First-principles data

the reaction Ru(OH)* → RuO* + H* on Ru(10-11); rev-vdW-DF2 (remark: this method puts whole depositions too far uphill); reaction energy at infinite separation of the adsorbed species -0.14 eV
reaction Rh(CH3C(O)CC(CH3)O)(acac)2* → Rh(acac)2* + CH3C(O)CC(CH3)O* on Al/Rh-terminated RhAl(110), acac: acetylacetonate; r2SCAN+rVV10//rev-vdW-DF2 (remark: this method puts whole depositions too far uphill; the surface itself rearranges; close to its periodic image, so may depend on the cell's size); reaction energy at infinite separation of the adsorbed species -0.44 eV
amorphous Si3N4 with 4.3 NH2 and 4.3 NH per 100 Å² of surface, reaction NH2* + Hthd → thd* + NH3 (Hthd = 2,2,6,6-tetramethyl-3,5-heptanedione (enol)), in-plane cell area 2.33 nm²; HSE06-D3(BJ)//r2SCAN+rVV10 (remark: not checked against measurements; its edge-sharing tetrahedra may be unusually reactive; one patch of a glass that a learned potential made; the slab has a lower form); net reaction energy with reactants and products at infinite separation -0.54 eV
CH3CH2I* → C2H5* + I* on Mo(110); optB88-vdW//rev-vdW-DF2 (remark: not checked against measurements); reaction energy at infinite separation of the adsorbed species -1.96 eV
the reaction Ir(CH2CHCHCH2)(Cp)* → Ir(cyclo[CCHCHCHCH])(CH2CHCHCH2)* + H* on Ir(211); optB88-vdW//rev-vdW-DF2 (remark: this method puts whole depositions too far uphill); reaction energy at infinite separation of the adsorbed species -1.79 eV
Mo(NH2)I3* decomposition to Mo(NH2)I2* + I* over Mo/N-terminated β-Mo2N(001); RPBE//rev-vdW-DF2 (remark: this method puts whole depositions too far uphill; the program warned about an electronic state; close to its periodic image, so may depend on the cell's size); reaction energy at infinite separation of the adsorbed species -0.51 eV
amorphous HfO2 with 6.7 OH per nm², reaction WCl5 → WCl4* + Cl*, 1.19 nm² cell; ωB97M-V//r2SCAN+rVV10 (remark: not checked against measurements; one patch of a glass that a learned potential made; other bonds change too); adsorbed-product state energy with respect to the isolated reactants -3.77 eV
amorphous Al2O3 substrate (OH density 7.2/nm²) after the tetrakis(dimethylamino)molybdenum precursor chemisorbs on O-H* and loses one ligand as dimethylamine to leave O-Mo(NMe2)3*, reaction Mo(NMe2)3* + H2 → MoH(NMe2)2* + HNMe2, in-plane cell area 1.11 nm²; rev-vdW-DF2//r2SCAN+rVV10 (remark: not checked against measurements; a structure isn't fully relaxed; one patch of a glass that a learned potential made; the path was followed in a higher electronic state; the precursor's own reaction is doubtful; the slab has a lower form); adsorbed-product state energy with respect to the isolated reactants -0.28 eV